[PBEsol] Sn3O4(100) (Pbam, No. 55), slab thickness = 18.2 Å: electron affinity = 4.28 eV
[OFR2] RbSnCl3(100) (P2_1/m, No. 11), slab thickness = 10.9 Å: electron affinity = 2.59 eV